First-principles data

Formula; Symmetry; Theory; Computed energy band gap [eV]
AsBaBiCaCd; #36; GLLB-SC; 0.75